- Li$_2$S (110)/BaSrTi$_2$O$_6$ (100) [perovskite (110)] interface: r2SCAN+rVV10 work per unit area to separate the interface into two free surfaces 1.21 J/m^2, d$_{min}$ (film–substrate) 1.98 Å, interface dipole potential 0.951 eV
- Ti (0001)/CaI$_2$ (0001) interface: r2SCAN+rVV10 (remark: this method failed a lab check: work of separation) work per unit area to separate the interface into two free surfaces 0.568 J/m^2
- rhombohedral Al$_2$O$_3$ (0001)/Ge$_2$Sb$_2$Te$_5$ (0001) interface: r2SCAN+rVV10 work per unit area to separate the interface into two free surfaces 0.380 J/m^2, d$_{min}$ (film–substrate) 2.98 Å, interface dipole potential 0.774 eV
- KMgF$_3$ (100)/LaOF (001) interface: r2SCAN+rVV10 work per unit area to separate the interface into two free surfaces 1.47 J/m^2, d$_{min}$ (film–substrate) 1.88 Å, interface dipole potential -1.88 eV
- BiOI (001)/Te$_2$SO$_7$ (010) interface: r2SCAN+rVV10 work per unit area to separate the interface into two free surfaces 0.118 J/m^2, d$_{min}$ (film–substrate) 3.23 Å, interface dipole potential 0.0869 eV
- F-43m ZnTe(110) on P4/nmm PbBrF(001): r2SCAN+rVV10 work per unit area to separate the interface into two free surfaces 0.231 J/m^2, d$_{min}$ (film–substrate) 2.83 Å, interface dipole potential -0.0720 eV
- Nb$_5$Si$_3$ (100)/LiCl (100) interface: r2SCAN+rVV10 (remark: this method failed a lab check: work of separation) work per unit area to separate the interface into two free surfaces 0.876 J/m^2
- GaSb (110)/Li$_2$Se (110) interface, coincidence cell 2: r2SCAN+rVV10 work per unit area to separate the interface into two free surfaces 0.348 J/m^2, d$_{min}$ (film–substrate) 2.59 Å, interface dipole potential 1.18 eV
- HfSiS (001)/rhombohedral Al$_2$O$_3$ (01-12) interface: r2SCAN+rVV10 (remark: this method failed a lab check: work of separation) work per unit area to separate the interface into two free surfaces 0.994 J/m^2
- LaMg$_3$ (111)/MgF$_2$ (100) interface, coincidence cell 4: r2SCAN+rVV10 (remark: this method failed a lab check: work of separation) work per unit area to separate the interface into two free surfaces 0.757 J/m^2
- Pt (111)/Al (111) interface, coincidence cell 2: r2SCAN+rVV10 work per unit area to separate the interface into two free surfaces 4.74 J/m^2, d$_{min}$ (film–substrate) 2.36 Å, Φ(Pt) − Φ(Al) 1.70 eV
- ε-GaSe (0001)/cubic ZrO$_2$ (111) interface: r2SCAN+rVV10 work per unit area to separate the interface into two free surfaces 0.430 J/m^2, d$_{min}$ (film–substrate) 3.34 Å, interface dipole potential -0.622 eV
- NaF (100)/BeSe (100) interface: r2SCAN+rVV10 work per unit area to separate the interface into two free surfaces 0.782 J/m^2, d$_{min}$ (film–substrate) 1.56 Å, interface dipole potential -3.64 eV
- KCl (110)/La$_2$Hf$_2$O$_7$ (110) interface: r2SCAN+rVV10 work per unit area to separate the interface into two free surfaces 0.474 J/m^2, d$_{min}$ (film–substrate) 2.57 Å, interface dipole potential 0.0155 eV
- Fm-3m Co2FeAl(111) on P-3m1 MgI2(0001): r2SCAN+rVV10 (remark: this method failed a lab check: work of separation) work per unit area to separate the interface into two free surfaces 0.479 J/m^2
- CaF$_2$ (110)/La$_3$TaO$_7$ (001) interface, coincidence cell 2: r2SCAN+rVV10 work per unit area to separate the interface into two free surfaces 1.67 J/m^2, d$_{min}$ (film–substrate) 2.30 Å, interface dipole potential 0.514 eV
- Fm-3m LiI(100) on Pm-3m RbGeI3(100): r2SCAN+rVV10 work per unit area to separate the interface into two free surfaces 0.211 J/m^2, d$_{min}$ (film–substrate) 2.99 Å, interface dipole potential -0.284 eV
- Na$_2$S (111)/InSb (111)A interface, coincidence cell 2: r2SCAN+rVV10 work per unit area to separate the interface into two free surfaces 0.709 J/m^2, d$_{min}$ (film–substrate) 2.73 Å, interface dipole potential -1.82 eV
- PdCoO$_2$ (01-12)/ZrRh$_3$ (110) interface, coincidence cell 2: r2SCAN+rVV10 work per unit area to separate the interface into two free surfaces 2.74 J/m^2, d$_{min}$ (film–substrate) 2.01 Å, Φ(PdCoO$_2$) − Φ(ZrRh$_3$) 1.30 eV
- DyCl$_3$ (010)/InGaZnO$_4$ (11-20) interface: r2SCAN+rVV10 work per unit area to separate the interface into two free surfaces 0.279 J/m^2, d$_{min}$ (film–substrate) 2.78 Å, interface dipole potential -0.337 eV
- V(110) on YTaO4(010) (M′-fergusonite structure): r2SCAN+rVV10 (remark: this method failed a lab check: a work of adhesion's change between two substrates) reversible work per unit area to separate the interface into two free surfaces 2.06 J/m^2, adhesion energy W$_{ad}$ (capped at twice the metal's surface energy) 2.06 J/m^2, angle of contact 107 degrees
- film of TiN (001) on thortveitite-structured Sc$_2$Si$_2$O$_7$ (111): r2SCAN+rVV10 (remark: this method failed a lab check: a work of adhesion's change between two substrates) reversible work per unit area to separate the interface into two free surfaces 1.01 J/m^2, adhesion energy W$_{ad}$ (capped at twice the metal's surface energy) 1.01 J/m^2, angle of contact 116 degrees
- PtSe$_2$ (0001)/Li$_2$Se (111) interface: r2SCAN+rVV10 (remark: this method failed a lab check: work of separation) work per unit area to separate the interface into two free surfaces 0.305 J/m^2
- ThIr$_5$ (0001)/Si (100) interface: r2SCAN+rVV10 (remark: this method failed a lab check: work of separation) work per unit area to separate the interface into two free surfaces 5.04 J/m^2